Calculations on CsCl-type DySb with r2SCAN+rVV10 yield a formation energy of -0.96 eV per atom.
With r2SCAN+U, we obtain for Ag2CuMnO4 [P2/m, #10] a mean spins with what they induce (Cu) of 1 μB and a mean spins with what they induce (Mn) of 3 μB.
With r2SCAN, we obtain for Ce3Sb2N2 [C2/m, #12] an electrons per atom (filled shells, Sb 5p) of 3.5, a band centre from the valence band top (filled shells, Sb 5p) of -1.80 eV, an electrons per atom (filled shells, N 2p) of 3.7 and a band centre from the valence band top (filled shells, N 2p) of -2.97 eV.
Calculations on YVO2(SeO3)2 [Aem2, #39] with r2SCAN shifted to the HSE06 gap yield a refractive index at long wavelengths of 2.12, an electronic permittivity of 4.51, a refractive index at 589 nm of 2.23, a birefringence at long wavelengths of 0.329, a birefringence at 589 nm of 0.452 and an onset of direct absorption at 1 per μm of 3.06 eV.
Calculations on Na4SrF6 [R-3c, #167] with r2SCAN yield a distance to the next valence band of 0.00 eV.
Calculations on KCdZn2(BO3)2F [P-31c] with HSE06 yield a theoretical band gap of 4.64 eV.
With r2SCAN, we obtain for AgZn5 [Amm2, #38] a reflectance (450 nm) of 78 %, a reflectance (550 nm) of 73 %, a reflectance (633 nm) of 70 % and a reflectance (650 nm) of 70 %.
With r2SCAN, we obtain for Zr2TiNi4Sb4 [Pm, #6] a mean Bader charge (Zr) of 1.56 e, a mean Bader charge (Ti) of 1.26 e, a mean Bader charge (Ni) of -0.57 e and a mean Bader charge (Sb) of -0.53 e.
Calculations on Ti6PtAs2 [P-62m, #189] with r2SCAN yield a resistivity times mean free path along worst axis of 32.4 ×10⁻¹⁶ Ω m².
Calculations on Ra4PbTe5 [I4/mmm] with r2SCAN+rVV10 yield a theoretical band gap of 1.64 eV.
Calculations on Zn4InAs3 [R-3m] with r2SCAN yield a volume of 21.2 Å³ per atom.
Calculations on K2ZrS4 [Pbca, #61] with r2SCAN+rVV10 yield a field gradient Vzz (Zr) of 5.71 ×10²¹ V/m², a field gradient's asymmetry (Zr) of 0.80, a quadrupole coupling size (Zr) of 24.3 MHz and a highest NQR line (Zr) of 6.64 MHz.
Calculations on C20H14F4N4O2 [P-1] with r2SCAN+rVV10 yield an electron density of states mass of 5.6 m_e, an effective density of conduction states at 300 K of 3.3e+20 per cm³, a distance to the next conduction band of 0.26 eV, a hole mass of 13 m_e, a hole density of states mass of 13 m_e and an effective density of valence states at 300 K of 1.2e+21 per cm³.
With r2SCAN+SOC, we obtain for ReO2F3 [P21/c] a valence spin splitting of 0.00 meV, a valence spin splitting coefficient α of 0.00 eV Å, a conduction spin splitting of 0.00 meV and a conduction spin splitting coefficient α of 0.00 eV Å.
Calculations on Hf2Ti4Sn3N3 [C2/c, #15] with r2SCAN yield an electrons per atom (filled shells, Sn 5p) of 2.8, a band centre from the Fermi level (filled shells, Sn 5p) of -3.91 eV, an electrons per atom (filled shells, N 2p) of 4.1 and a band centre from the Fermi level (filled shells, N 2p) of -5.78 eV.
Calculations on BaAg3Al2 [Cmcm, #63] with r2SCAN yield a quadrupole coupling size (Al) of 2.66 MHz and a highest NQR line (Al) of 0.795 MHz.